{"compound": "LaPRh", "space_group": "I4₁md", "method": "PBEsol", "density of states within about 0.2 eV of the Fermi energy [states/eV per atom]": 0.556}